With r2SCAN+rVV10 with HSE06 band edges, we obtain for substitutional N on the Te site in BaPdTe in I4₁md a number of unpaired electrons per defect of charge 0 of 1 and a number of unpaired electrons per defect of charge -1 of 0.00.